[r²SCAN ΔSCF on r²SCAN+rVV10 geometries] InP(100)-(2×2), ending in P dimers with one H each, surface In atom (bonded to 4 P; 1.6 Å below the surface's top heavy atom; one of 8 alike) (remark: its lab check passed, but had no case like this): binding energy offset of the indium 3d5/2 photoemission peak from the substrate's own peak = 0.09 eV, initial-state contribution to the In 3d5/2 core-level shift relative to the substrate peak = -0.01 eV, screening component of the substrate-referenced indium 3d5/2 binding-energy shift = 0.10 eV
[PBEsol ΔSCF on r²SCAN+rVV10 geometries] bare amorphous InGaZnO4, surface In atom (bonded to 4 O; 0.7 Å below the adsorbate-free surface's top heavy atom) beside reacted GaEt3 (split into C4H10Ga (on O) and C2H5 (on Ga)), coverage 0.86 per nm² (remark: its lab check passed, but had no case like this; one small patch, and a learned potential made the glass; other products may be lower): binding energy offset of the indium 3d5/2 photoemission peak from the substrate's own peak = 0.32 eV
[HSE06 ΔSCF on r²SCAN+rVV10 geometries] hydroxylated bixbyite In2O3(111), with 3.4 bridging OH per nm², surface In atom (bonded to 6 O; 1.2 Å below the surface's top heavy atom; one of 10 alike): binding energy offset of the indium 3d5/2 photoemission peak from the substrate's own peak = 0.44 eV